Computed values

r2SCAN+rVV10 gives Sr<sub>2</sub>BiCl (#166) a B<sub>0</sub> of 25 GPa. DFT (r2SCAN) gives BaCu<sub>2</sub>Ge<sub>2</sub> (#139) a B<sub>0</sub> of 67 GPa.